PBE predicts that In2GaAl3N6 (indium gallium aluminum nitride) (space group P3m1, No. 156) (remark: without LO-TO splitting) has a maximum zone-center phonon frequency (no LO-TO splitting) of 788 1/cm.